Pb5MgSeTe5 (P3m1, no. 156) by GFN1-xTB (tight binding) (remark: without LO-TO splitting) -> highest zone-center phonon frequency 210 cm⁻¹
LaZnAg3Si2 (Amm2) by SevenNet-l3i5 (machine-learned potential) (remark: without LO-TO splitting) -> highest zone-center phonon frequency 363 cm⁻¹